[SevenNet-l3i5 (machine-learned potential)] MnCoNiSi [F-43m]: c11 = 194.9 GPa, c12 = 227.4 GPa, c44 = 101.0 GPa
[PET-MAD-S 1.6 (machine-learned potential)] AsAl3B2N6 [P3m1]: c11 = 259.9 GPa, c12 = 225.4 GPa, c13 = 64.42 GPa, c33 = 453.0 GPa, c44 = -910.7 GPa
[PBE] fcc W (remark: doubtful: the cell is unstable against strain in DFT): c11 = 58.15 GPa, c12 = 399.5 GPa, c44 = -149.5 GPa
[PBE] CaMgF4 [P4/mmm] (remark: doubtful: the cell is unstable against strain in DFT): c11 = 142.1 GPa, c12 = 92.40 GPa, c13 = 37.44 GPa, c33 = 199.6 GPa, c44 = -18.23 GPa
[PET-OMat-S (machine-learned potential)] WC [F-43m]: c11 = 280.4 GPa, c12 = 248.7 GPa, c44 = -36.51 GPa
[MACE-MPA-0 (machine-learned potential)] Ru4GeSn [P-6m2]: c11 = 265.7 GPa, c12 = 276.9 GPa, c13 = 138.7 GPa, c33 = 334.7 GPa, c44 = 8.81 GPa
[PET-OMat-S (machine-learned potential)] WNi [R-3m]: c11 = 259.9 GPa, c12 = 256.2 GPa, c13 = 131.2 GPa, c33 = 391.3 GPa, c44 = 67.30 GPa
[MACE-MPA-0 (machine-learned potential)] NiPtSe2 [P-3m1]: c11 = 115.6 GPa, c12 = 124.6 GPa, c13 = 87.81 GPa, c33 = 196.8 GPa, c44 = -0.61 GPa
[MACE-MPA-0 (machine-learned potential)] LiZn3B [P6/mmm]: c11 = 11.06 GPa, c12 = 62.72 GPa, c13 = 34.87 GPa, c33 = 120.4 GPa, c44 = 5.37 GPa
[MACE-MPA-0 (machine-learned potential)] PbZnS2 [P3m1]: c11 = 60.99 GPa, c12 = 25.43 GPa, c13 = 20.49 GPa, c33 = 63.75 GPa, c44 = -8.59 GPa
[r²SCAN] Ta3Sn [Pm-3m] (remark: doubtful: the cell is unstable against strain in DFT): c11 = 149.8 GPa, c12 = 208.1 GPa, c44 = 90.07 GPa
[PBEsol] Na2O [Pn-3m]: c11 = 27.26 GPa, c12 = 32.24 GPa, c44 = 14.13 GPa
[PET-OMat-S (machine-learned potential)] Fe3Al3Te4O4 [R3m]: c11 = 79.19 GPa, c12 = 85.64 GPa, c13 = 17.79 GPa, c33 = 41.60 GPa, c44 = -2.49 GPa
[MACE-MPA-0 (machine-learned potential)] Mg2GeSiO6 [R3], R3 order with 12% unlike pairs: c11 = 71.77 GPa, c12 = 351.1 GPa, c13 = 56.20 GPa, c33 = 248.7 GPa, c44 = -119.6 GPa, highest Γ-point phonon frequency of the simulation cell = 863.0 cm-1
[PET-OMat-S (machine-learned potential)] MnIrNiIn [F-43m]: c11 = 155.8 GPa, c12 = 164.7 GPa, c44 = 81.30 GPa
[PET-OMat-S (machine-learned potential)] Fe4As [P-43m]: c11 = -26.42 GPa, c12 = 132.1 GPa, c44 = -514.1 GPa
[SevenNet-l3i5 (machine-learned potential)] LaScS3 [P3m1] (remark: doubtful: it relaxed to a cell whose proportions differ from the given one's by over 8%): c11 = 63.04 GPa, c12 = 64.69 GPa, c13 = 37.08 GPa, c33 = 45.27 GPa, c44 = 26.65 GPa
[PET-OMat-S (machine-learned potential)] NaAgB2C2 [P-3m1]: c11 = 479.4 GPa, c12 = 100.6 GPa, c13 = 49.66 GPa, c33 = 185.6 GPa, c44 = -77.43 GPa
[SevenNet-0 (machine-learned potential)] Li2CuAs [Fm-3m] (remark: doubtful: the cell is unstable against strain in DFT): c11 = 19.05 GPa, c12 = 57.74 GPa, c44 = 49.51 GPa
[MACE-MPA-0 (machine-learned potential)] AgCoOS [R3m]: c11 = 126.7 GPa, c12 = 74.21 GPa, c13 = 74.03 GPa, c33 = 124.6 GPa, c44 = -47.61 GPa
[PBE+D3(BJ)] LiAlBr4 [P-4m2] (remark: doubtful: the cell is unstable against strain in DFT): c11 = -18.21 GPa, c12 = 115.1 GPa, c13 = 23.91 GPa, c33 = 29.80 GPa, c44 = -348.4 GPa
[r²SCAN] Zr2HfS6 [P-3m1] (remark: doubtful: the cell is unstable against strain in DFT): c11 = 146.7 GPa, c12 = 80.20 GPa, c13 = 113.7 GPa, c33 = 108.5 GPa, c44 = 64.17 GPa
[MACE-MPA-0 (machine-learned potential)] MgGeSi2N4 [I-4]: c11 = 272.0 GPa, c12 = 114.7 GPa, c13 = 136.6 GPa, c33 = 172.9 GPa, c44 = -602.9 GPa
[WC] KLiNb2O6 [R3]: c11 = 158.4 GPa, c12 = 18.27 GPa, c13 = 35.48 GPa, c33 = 194.9 GPa, c44 = -26.78 GPa